Task: estimate the PBE result for the (110) facet of HfTiO4 (hafnium titanate) (space group I4_1/amd) (slab thickness = 9.6 Å).
Answer: ionization energy 7.5 eV

Task: estimate the PBEsol result for the (11-20) facet of Ca2Cl3Br (space group P-6m2) (slab thickness = 7.1 Å).
Answer: ionization energy 6.3 eV

Q: What does LDA give for the (11-20) facet of Ge3C (space group P3m1) (slab thickness = 7.3 Å)?
A: The ionization energy is 4.3 eV.

Task: estimate the PBE+D3 result for the (010) facet of In2GaPAs2 (space group Imm2) (slab thickness = 6.2 Å).
Answer: ionization energy 4.7 eV

Q: What does revPBE+D3(BJ) give for a sheet of InGaSe2 (remark: doubtful)?
A: The ionization energy is 5.9 eV.

Task: estimate the LAK result for the (110) surface of rock-salt NaCl (space group Fm-3m) (4.0 Å film).
Answer: ionization energy 6.9 eV
As measured, NaCl (Fm-3m) has an ionisation energy of 8.54 eV (photoelectric threshold).

Task: estimate the LDA result for the (11-20) facet of hexagonal zinc telluride (space group P6_3mc) (slab thickness = 10.7 Å).
Answer: ionization energy 5.5 eV
When ZnTe (phase not stated) is measured, the ionisation energy is 5.76 eV (photothreshold).

Q: What does HSE06 give for the (110) facet of CdZnTe2 (space group I-42d) (slab thickness = 6.7 Å)?
A: The ionization energy is 5.7 eV.

Task: estimate the PBEsol result for the (110) facet of zinc-blende silicon carbide (H-terminated 10.9 Å slab).
Answer: ionization energy 5.1 eV

Task: estimate the r2SCAN result for the (100) surface of GeSiO4 (space group Cmmm) (12.3 Å film).
Answer: ionization energy 8.4 eV

Q: What does HSEsol give for a slab model of the (11-20) surface of Ga2AsSb (t_film ≈ 8 Å, surface ∥ parent {110}_cubic, outermost As → P)?
A: The ionization energy is 5.2 eV.

Q: What does r2SCAN+D3(BJ) give for the (11-20) facet of Hg4ZnSe5 (space group R3m) (slab thickness = 4.3 Å)?
A: The ionization energy is 5.6 eV.